{"compound": "interstitial C near the interface of SiO2 on 4H-SiC(1-100)", "system": "5.1 Å into the amorphous SiO2 from interface 2, bonded to 1 O + 1 Si at charge +2, bonded to 1 O + 2 Si at charge -2", "method": "r2SCAN", "remark": "one site in one model; one charge is only metastable; includes a wider rearrangement of the stack; its depth differs with its charge; the same calculation in HSE06 missed its lab check", "E(0/-1) − E_V in terms of the 4H-SiC valence band edge [eV]": 3.03}